When surface decomposition of AlCl3* to AlCl2* + Cl* on the Al termination of Ni2Al3(10-11) is calculated with rev-vdW-DF2 (remark: this method puts whole depositions too far uphill), the reaction energy (each species adsorbed separately) is 0.09 eV.
When the formation of CH3CH2O* and H* from CH3CH2OH* on the Ir(111) slab with EtCp preadsorbed at a surface density of 1.9 nm⁻² (1.61 nm² surface supercell) is calculated with r²SCAN+rVV10//rev-vdW-DF2 (remark: not checked against measurements), the reaction energy (each species adsorbed separately) is 0.05 eV.
When the reaction O-H* + TiCp(NMe2)3 → O-Ti(C5H5)(NMe2)2* + HNMe2 (first ligand exchange) on hydroxylated α-Al2O3(0001) slab carrying 15.3 bridging OH groups per square nanometre (1.37 nm² surface cell) is calculated with rev-vdW-DF2//r²SCAN+rVV10 (remark: not checked against measurements; other bonds change too), the reaction energy (from the separated reactants to the separated products) is -0.04 eV.
When HCOOH* dissociation to HCOO* + H* on Cl/Rh(211) with 5.6 Cl atoms/nm² (1.07 nm² surface supercell) is calculated with RPBE//rev-vdW-DF2 (remark: not checked against measurements), the reaction energy (each species adsorbed separately) is 0.27 eV.
When the etch step (*Ge)GeH3 + *Ge-H → *Ge + *Ge + GeH4(g) (GeH4 leaving, with a neighbour's H; once the site has reacted with 2 H2) on dimerized Si0.5Ge0.5(100)-(2×1) with all dimer atoms singly capped by hydrogen (1.22 nm² supercell) is calculated with HSE06-D3(BJ)//r²SCAN+rVV10 (remark: not checked against measurements; may include the relief of strain in an etched pit; one random arrangement of the alloy), the reaction energy (to the adsorbed products, before desorption) is 1.23 eV.
When the etch step (*O)2Si(OH)2 + H2O(g) + H2O(g) → (*O)Si(OH)3 + *OH + H2O(g) (H2O breaking the Si-O back bond, with a second H2O as the proton's relay) on amorphous SiO2 with 4.1 OH per nm² (at a site where one Si atom starts bonded to O at 1.60, O at 1.63, O at 1.64, O at 1.64 Å, 1.45 nm² cell) is calculated with ωB97M-V//r²SCAN+rVV10 (remark: not checked against measurements; one patch of a glass that a learned potential made; one site of one small amorphous model; the surface is metastable, as it has a lower form), the reaction energy (from the separated reactants to the separated products) is -0.18 eV, the reaction energy (from the separated reactants to the separated products, at the best site found) is -0.44 eV and the reaction energy (from the separated reactants to the adsorbed products, before desorption) is -0.85 eV.
When the reaction CuH* + H* → Cu* + H2* on Al/Cu-terminated θ-CuAl2(101) is calculated with rev-vdW-DF2 (remark: this method puts whole depositions too far uphill), the reaction energy (each species adsorbed separately) is 0.31 eV.
When the reaction Ga-O + H2 → Ga-H + H-O of one molecule with one Ga-O bond in non-crystalline Ga2O3 (attack at the Ga of one GaO5 unit, 1.84 Å bond taken as typical, leaving O shared by 3 Ga at 99° and 129° to this bond) is calculated with r²SCAN+rVV10 (remark: this method missed its lab check on reaction energies; a learned potential made the glass; the search is unsure in glasses with a metal; reducing the cations instead may be far more favourable; the attacked bond doesn't fully break), the reaction energy (from the free gas and the empty glass, negative if favourable) is 0.93 eV.
When the surface reaction Al(CH3CH(CH2)CH3)(C5H5)(ad) → Al(C5H5)(ad) + CH3CH(CH2)CH3(ad) on Al-terminated NiAl (100) is calculated with RPBE//rev-vdW-DF2 (remark: this method puts whole depositions too far uphill; an adsorbate's ring lies on the surface, and has nearly left its metal), the reaction energy (each species adsorbed separately) is -0.19 eV.
We ran HSE06-D3(BJ)//r²SCAN+rVV10 on the reaction PH2* → PH* + H* (decomposition of an adsorbed fragment; the group's H moves to a surface C atom that is bonded to its site) at two bonded surface atoms (C-PH2 and bare C) on diamond(110) that is otherwise H-covered (1.07 nm² surface cell) (remark: not checked against measurements) and found that its reaction energy is -0.73 eV.
We ran rev-vdW-DF2 on r²SCAN+rVV10 geometries on the reaction Si-O + HBr → Si-Br + H-O of one molecule with one Si-O bond in borophosphosilicate glass with three B and two P to 14 Si (modelled as Si28B6P4O75) (at one 1.62 Å bond picked as typical, with the attacked Si bonded to 4 O, and the leaving O to 2 Si at an angle of 142° to the bond) (remark: the same calculation in r2SCAN+rVV10 missed its lab check on reaction energies; the glass is a bond-switching model; the attacked bond doesn't fully break) and found that its reaction energy (from the free gas and the empty glass, negative if favourable) is 1.34 eV.
When the reaction N2O* → NO* + N* on Ru(0001) precovered with 1.3 DMBD per nm² (1.59 nm² cell, dmbd: 2,3-dimethylbutadiene) is calculated with rev-vdW-DF2 (remark: not checked against measurements), the reaction energy (each species adsorbed separately) is -2.22 eV.
When the etch step *GeF + *O + HF(g) + HF(g) → *GeF-F + *O-H + HF(g) (HF splitting its H-F bond over GeF and O, with a second HF as the proton's relay) on rutile-type GeO2(110) bearing 5.6 terminal F/nm² and 5.6 bridging F/nm² after fluorination (1.07 nm² supercell) is calculated with r²SCAN+rVV10 (remark: not checked against measurements; other bonds change too; sensitive to the slab's thickness), the reaction energy (from the separated reactants to the separated products) is 1.19 eV, the reaction energy (from the separated reactants to the adsorbed products, before desorption) is 0.93 eV and the desorption energy of the gaseous product is 0.26 eV.
When the etch step (*N)2SiF2 + HCl(g) → (*N)SiClF2 + *NH (HCl breaking the Si-N back bond; once the site has reacted with 1 HF) on amorphous Si3N4 slab bearing 4.3 NH2 and 4.3 NH per square nanometer of surface (at the Si atom initially bonded to two F (1.59, 1.60 Å) and two N (1.71, 1.73 Å), 1.71 Å bond cleaved, 1.16 nm² surface cell) is calculated with HSE06-D3(BJ)//r²SCAN+rVV10 (remark: not checked against measurements; one patch of a glass that a learned potential made; one site of one small amorphous model; the surface is metastable, as it has a lower form), the reaction energy (from the separated reactants to the product, at the best site found) is -0.97 eV.
We ran RPBE//r²SCAN+rVV10 on the etch step (*Ge)2(*SiF)SiF + F(g) → Si-F-Si, with the radical bridging the two atoms whose bond has parted (F• breaking the Si-Si dimer bond; Ge in place of two of the site's Si neighbours) on Si(100)(2×1)-F, one F atop each dimer atom (surface unit cell of 1.18 nm²) (remark: not checked against measurements; its electronic state is in doubt) and found that its reaction energy (from the separated reactants to the product) is -3.26 eV.
We ran r²SCAN+rVV10//rev-vdW-DF2 on *SiF4 → *SiF3 + *F over Pt(111) (remark: not checked against measurements) and found that its reaction energy (each species adsorbed separately) is 0.87 eV.